DFT results

Cl-terminated Ge(111), reaction H2(g) + Cl* → H* + HCl(g) (exchange with a surface group; the two bonds swap partners) at a surface Ge atom, 1.25 nm² cell
functional: r2SCAN+rVV10
remark: not checked against measurements
activation barrier relative to the adsorbed state: 2.04 eV
transition state energy with respect to the isolated reactants: 2.01 eV
reverse activation energy from the adsorbed products: 1.66 eV